DFT results

zincblende SiGe (F-43m), manganese at the silicon position, an ordered alloy, net spin 3 μB at charge 0 and 4 μB at charge -1 | DD-r²SCAN (remark: may be a broken-symmetry spin state; such barriers missed their lab check, and real ones can be far lower) | Marcus electron-capture barrier, q = 0: 1.36 eV
electron-induced heterolytic dissociation Rh(CO)3 → Rh(CO)2⁻ + CO⁺ in the gas phase | ωB97M-V//ωB97X-D3(BJ) (remark: not checked against measurements; unsure, as CCSD(T) disagrees) | thermochemical threshold E_th(0 K): 13.65 eV
Si2=N• dangling bond near the Si3N4/Si(111) interface, 0.8 Å into the amorphous Si3N4 from interface 1 | TASK (remark: one site in one model; a nearby site is lower; a lower state of another sort isn't counted; the same calculation in HSE06 missed its lab check) | U_eff = E(q+1) + E(q−1) − 2E(q) at q = 0: 1.87 eV
SiHF3 on the Si-terminated (10-12) surface of TaSi2 | RPBE//rev-vdW-DF2 (remark: the same calculation in rev-vdW-DF2 missed its lab check; some starts fell apart, so it may be short-lived) | adsorption energy E_ads (negative = bound): 0.07 eV | formation energy E_f with respect to gaseous HF, SiH4 and H2: -3.45 eV
reaction CO* → C* + O* on Al/Ni-terminated NiAl(110) precovered with 8.5 CO per nm², 0.94 nm² cell | harmonic transition-state theory on rev-vdW-DF2 (remark: this method missed its lab check on clean surfaces' barriers; the barrier may be too high, as the path starts above the reactants' lowest state; the saddle has no imaginary mode on a rigid slab; the surface itself rearranges; the saddle is mainly another motion than the bond's breaking) | log10 of the forward rate coefficient in s⁻¹ at 200 °C: -6.9 | log10 of the forward rate coefficient in s⁻¹ at 300 °C: -3.6 | log10 of the forward rate coefficient in s⁻¹ at 400 °C: -1.4 | log10 γ (reaction probability per gas-phase collision with the surface, no blocking by the layer, 300 °C): -16.9
amorphous Ga2O3, O atom (neighbours Ga at 1.80 Å (which has 4 O), Ga at 1.87 Å (3 O), Ga at 2.23 Å (5 O); 2.91 Å from the defect) at an O vacancy (charge +1; the missing O was bonded to 3 Ga; nearest metals Ga at 1.9 Å, Ga at 2.2 Å, Ga at 2.3 Å, Ga at 3.3 Å and Ga at 3.4 Å) | r²SCAN (remark: not checked against measurements; a learned potential made the glass; this form is never the stable one in HSE06) | ¹⁷O a_iso: -52.1 MHz | smallest-magnitude principal value of the ¹⁷O hyperfine tensor: -34.2 MHz | ¹⁷O hyperfine coupling A_yy (intermediate-magnitude principal value): -34.9 MHz | largest-magnitude ¹⁷O A-tensor principal component: -87.3 MHz
4H-SiC (P63mc), Hf on C's site, 4H polytype, hexagonal (h) C site, charge +2, Hf relaxed off the site, like an interstitial beside a vacancy, no free-carrier scattering, 1e20 defects/cm³ | r²SCAN + T-matrix and Boltzmann transport (remark: this method missed its lab check on dopants that give free carriers; the defect's scattering is probably a little low) | mean phonon-defect scattering rate τ⁻¹ at a frequency of 2 THz: 5.0 ns⁻¹ | mean phonon-defect scattering rate τ⁻¹ at a frequency of 3 THz: 150 ns⁻¹ | mean phonon-defect scattering rate τ⁻¹ at a frequency of 4 THz: 400 ns⁻¹ | mean phonon-defect scattering rate τ⁻¹ at a frequency of 6 THz: 190 ns⁻¹ | mean phonon-defect scattering rate τ⁻¹ at a frequency of 8 THz: 250 ns⁻¹ | mean phonon-defect scattering rate τ⁻¹ at a frequency of 12 THz: 230 ns⁻¹
transition state for gas-phase ligand exchange between WCl6 and BH3 to give WHCl5 and BH2Cl, singlet path, step 1 of 2 | ωB97X-V | length of the W–Cl bond that is cleaved in the reaction: 2.42 angstrom | W–Cl Mayer BO (bond cleaved in the reaction): 0.77 | length of the B–H bond that is cleaved in the reaction: 1.21 angstrom | B–H Mayer BO (bond cleaved in the reaction): 0.86 | r_W–H (bond formed during the reaction): 2.89 angstrom | Mayer bond order of the new W–H bond made by the reaction: 0.11
reaction CoCp(CO)2* → Co(CO)2* + (Cp)* on Co/Si-terminated CoSi2(110) | harmonic transition-state theory on r²SCAN+rVV10//rev-vdW-DF2 (remark: the same calculation in rev-vdW-DF2 missed its lab check on barriers; it probably has a faster way to split) | log10 of the forward rate coefficient in s⁻¹ at 200 °C: 10.5 | log10 of the forward rate coefficient in s⁻¹ at 300 °C: 11.0 | log10 of the forward rate coefficient in s⁻¹ at 400 °C: 11.4 | log10 k_b (s⁻¹ per site, unit coverages) at 300 °C: 5.7 | reactive sticking coefficient at 300 °C (log10): 0.0
aluminum nitride (AlN), silicon at the nitrogen position, charge 0, spin 1/2, about C1 symmetry, nucleus: Al with 3 N at 1.88 to 1.89 Å and 1 Si at 2.25 Å, 2.25 Å from the atom with the most spin | DD-PBE0 on HSE06 geometries | ²⁷Al quadrupolar coupling constant: 2.05 MHz | site spin magnetisation (Voronoi-cell integration): 0.002 electrons
a free-standing (210) film of 16 cation layers cut from rock salt (Fm-3m) MgO, bare | r²SCAN+rVV10 (remark: not checked against measurements) | mean bond distance from surface O to its 4 nearest-neighbor cations: 2.06 angstrom | average Bader charge on surface O atoms bonded to 4 cations: -1.66 e | mean bond distance from surface O to its 5 nearest-neighbor cations: 2.04 angstrom | average Bader charge on surface O atoms bonded to 5 cations: -1.66 e
platinum silicide (PtSi) (Pnma), freestanding [010]-oriented nanowire, 0.46 nm in diameter,, 4 atoms per repeat, as Pt2Si2, 300 K, current along the wire | RPBE on rescaled r²SCAN geometries (remark: not checked against measurements; the relaxation wasn't fully converged; functionals differ widely on its moments; its moments gain little, and may vanish with more k-points) | ballistic conductance G_b: 2.96 G₀ | Sharvin conductance per unit area: 1.35 ×10¹⁵ S/m² | ballistic conductance per unit area normalised by its bulk value: 3.16 | CRTA conductivity divided by the bulk value at identical τ: 2.61 | majority-spin fraction of the ballistic conductance: 50 %
acetylacetonate (acac) adlayer on Al/Ir-terminated IrAl(110), 1.02 nm² cell, acac: acetylacetonate | rev-vdW-DF2 (remark: not checked against measurements) | ΔE_f per adsorbate at θ = 1.0 nm⁻² (ref. CH4(g), H2O(g), H2(g)): 3.87 eV | ΔE_f per adsorbate at θ = 2.0 nm⁻² (ref. CH4(g), H2O(g), H2(g)): 3.84 eV | ΔE_f per adsorbate at θ = 4.9 nm⁻² (ref. CH4(g), H2O(g), H2(g)): 4.88 eV
Σ77 (645)[11-2] symmetric tilt grain boundary in fcc Rh | RPBE (remark: not checked against measurements) | separation energy: 2.86 J/m2
amorphous In2O3, In atom (neighbours O at 2.11, 2.13, 2.16, 2.17 and 2.30 Å; H at 1.89 Å; nearest metal In at 3.16 Å; 1.89 Å from the defect) at interstitial H (charge -1; as H on metal; nearest metals In at 1.9 Å, In at 2.0 Å, In at 2.9 Å, In at 3.1 Å and In at 3.1 Å) | HSE06 ΔSCF on r²SCAN geometries (remark: not checked against measurements; a learned potential made the glass; usually not the lowest form at this charge; without the cell's charged background, about 0.2 eV higher per unit of positive charge) | ΔE_B(In 3d) with respect to the pristine-film In average: -0.32 eV
TaF5 adsorbed on Ru(0001), with a quarter layer of O in hcp hollows (2×2), coverage 0.99 per nm², intact | r²SCAN+rVV10 (remark: not checked against measurements; counts from the monomer, though the vapour can be largely dimers) | adsorption energy (negative if bound): -1.67 eV
(0001)/(111)-oriented Ti(hcp)/Ir(fcc) interface, listed from the bottom up, matched at 13:16 surface cells, strained by up to 1.4%, each crystal's close-packed rows turned from the last one's by 14° | r²SCAN + Landauer transport (remark: this method missed its lab check; an idealized interface; may not be converged) | RA: 2.46 fΩ m² | mean reflection coefficient for electrons arriving from the bottom Ti layer: 56.8 % | average probability that an electron coming from the upper Ir is reflected: 84.9 % | areal Landauer conductance: 0.2881 ×10¹⁵ S/m²
Mo(110) (clean surface), reaction C4H10N* → C4H9* + HN* at a full inhibitor layer of butylamine (bound by BuNH2 → C4H10N* + ½ H2; 5.9 per nm²), 1.54 nm² cell | optB88-vdW//r²SCAN+rVV10 (remark: r2SCAN+rVV10 missed its lab check on layers' densities and losses; the products may lie far above their lowest places) | ΔE_r (products adsorbed on the surface): -0.05 eV
amorphous indium gallium zinc oxide with an atomic ratio of In:Ga:Zn = 2:1:3, In atom (bonded to 5 O at 2.05 to 2.35 Å) (the higher in coupling of 2 such), defect-free, quenched sample 2 | r²SCAN with semicore states (remark: such values missed their lab check, which had only other elements; a learned potential made the glass) | ¹¹⁵In nuclear quadrupole coupling constant (C_Q): 295 MHz
clean W(110) vs. amorphous SiO2 with 4.1 OH/nm², initial uptake of triethylaluminium after the inhibitor aniline (100 Pa; a layer with a one-molecule gap in each cell wherever it stays), precursor at 10 Pa | transition-state theory on rev-vdW-DF2//r²SCAN+rVV10 (no better than guessing on published processes) (remark: this method missed its lab check on sticking probabilities; first steps on ideal surfaces, not a film's selectivity; one patch of a glass that a learned potential made; the slab has a lower form; this approach missed its lab check on selectivity; uptake on W(110) may be too high) | decadic logarithm of the uptake rate ratio r(W(110))/r(SiO2) at 150 °C: 0.0 | decadic logarithm of the uptake rate ratio r(W(110))/r(SiO2) at 250 °C: 0.0 | decadic logarithm of the uptake rate ratio r(W(110))/r(SiO2) at 350 °C: 0.1
H-terminated Si(001)-(2×1) with rebonded SB steps, reaction SiCl4(g) + H* → SiCl3* + HCl(g) (exchange with a surface group; the two bonds swap partners) at a surface Si atom that is rebonded to a step, 4.73 nm² cell | ωB97M-V//r²SCAN+rVV10 (remark: not checked against measurements) | binding energy before reaction (negative if bound): -0.48 eV | energy of the separated products relative to the separated reactants: 0.33 eV | ΔE_rxn from the separated reactants to the adsorbed products, prior to desorption: 0.04 eV | desorption energy of the volatile product: 0.29 eV
reaction dmap* → CH3N(CH3)CH2C(CH3)O* + H* on Ni/Si-terminated NiSi(010) (axes b < a < c), dmap: 1-dimethylamino-2-propoxide | harmonic transition-state theory on rev-vdW-DF2 (remark: this method missed its lab check on barriers; the barrier may be too low, as DFT didn't follow the whole path) | log10 of the forward rate coefficient in s⁻¹ at 200 °C: 3.2 | log10 of the forward rate coefficient in s⁻¹ at 300 °C: 4.9 | log10 of the forward rate coefficient in s⁻¹ at 400 °C: 6.1 | log10 k_b (s⁻¹ per site, unit coverages) at 300 °C: 1.9
low-density a-InGaZnO4 model with ρ = 5.24 g·cm⁻³, O atom (bonded to 1 In and 2 Ga; 3.56 Å from the defect) at an O vacancy holding one H (charge -1; as H on metal; the missing O was bonded to 2 Ga and 1 Zn; nearest metals Ga at 1.8 Å, Zn at 2.0 Å, Ga at 2.8 Å, Zn at 3.1 Å and Zn at 3.6 Å) | r²SCAN (remark: such values missed their lab check; a learned potential made the glass; it may ionize in a larger cell; metals trap two of the electrons, and in HSE06 such forms are almost never as stable as charge +1) | ¹⁷O QCC (C_Q): 5.72 MHz | EFG tensor asymmetry: 0.46
amorphous indium gallium zinc oxide with an atomic ratio of In:Ga:Zn = 1:3:2, Ga atom (bonded to 4 O; 3.59 Å from the defect) at interstitial H (charge +1; as a hydroxyl; nearest metals Zn at 2.2 Å, Zn at 2.4 Å, Ga at 2.4 Å, Zn at 2.5 Å and Zn at 2.5 Å) | LAK on r²SCAN geometries (remark: such values missed their lab check; a learned potential made the glass) | ⁷¹Ga quadrupole coupling constant (C_Q): -13.3 MHz
bond-scission step SiCl2N(C(CH3)(NCH(CH3)2))(CH(CH3)2)(ad) → Cl(ad) + SiClN(C(CH3)(NCH(CH3)2))(CH(CH3)2)(ad) on the Si-terminated (111) facet of NiSi2 | optB88-vdW//rev-vdW-DF2 (remark: the same calculation in rev-vdW-DF2 missed its lab check) | E_TS − E_IS, with the adsorbed reactant as initial state: 0.36 eV
amorphous In-Ga-Zn oxide (In:Ga:Zn = 10:1:1), O atom (bonded to 4 In; to 3 In without the defect; 3.73 Å from the defect) at an O vacancy (charge 0; the missing O was bonded to 3 In; nearest metals In at 1.8 Å, In at 1.8 Å, In at 3.0 Å, In at 3.2 Å and In at 3.5 Å) | r²SCAN (remark: such values missed their lab check; a learned potential made the glass) | ¹⁷O QCC (C_Q): -2.37 MHz | EFG tensor asymmetry: 0.60
TaF(OH) → Ta(OH) + F (gas phase) | CCSD(T)//ωB97X-D3(BJ) (remark: not checked against measurements; a ground state's spin is unsure; spin-contaminated) | bond strength (BDE, 0 K): 6.60 eV
W(110) (clean surface), tetrakis(dimethylamido)hafnium adsorbed on a full inhibitor layer of butanal (bound by butanal → C4H7O* + ½ H2; 4.0 per nm²), less one molecule per cell,, 1.48 nm² cell, gas at 10 Pa | transition-state theory on optB88-vdW//r²SCAN+rVV10 (remark: not checked against measurements; with estimated vibrations) | log10 of the equilibrium site occupancy (fraction of sites) by the intact molecule at 250 °C, neglecting reactions: -3.6
Cl + Br system (two neutral atoms in free space), lowest electronic state found, positive if the Br end is positive | scalar-relativistic r²SCAN | dipole moment at a separation of 1.8 Å: 0.15 D | dipole moment at a separation of 2 Å: 0.37 D
germanium (Ge) (Fd-3m), in hydrostatic tension | r²SCAN (remark: not checked against measurements) | theoretical isotropic tensile strength σ_th (first peak in true stress): 10.8 GPa | average linear strain (engineering) at peak stress: 16 % | ideal strength normalized by the triaxial modulus 3B: 0.051
homolytic cleavage of the Ta–S bond in gaseous TaS | ωB97M-V//ωB97X-D3(BJ) (remark: not checked against measurements; includes a large, rough spin-orbit shift; a ground state's spin is unsure; an atom's spin-orbit lowering may be too small) | bond strength (BDE, 0 K): 5.23 eV
gas-phase reaction MoO2Cl2 + CH3OH → MoO2(CH3O)Cl + HCl | transition-state theory with Eckart tunneling on CCSD(T)//ωB97X-D3(BJ) (remark: the same calculation in ωB97M-V missed its lab check on rates; its basis overbinds saddles with such heavy atoms, so the barrier is probably too low) | log₁₀ of the second-order rate constant (cm³ molecule⁻¹ s⁻¹) in the infinite-pressure limit at 100 °C: -18.2 | log₁₀ of the second-order rate constant (cm³ molecule⁻¹ s⁻¹) in the infinite-pressure limit at 200 °C: -17.4 | log₁₀ of the second-order rate constant (cm³ molecule⁻¹ s⁻¹) in the infinite-pressure limit at 300 °C: -16.8 | log₁₀ of the second-order rate constant (cm³ molecule⁻¹ s⁻¹) in the infinite-pressure limit at 400 °C: -16.4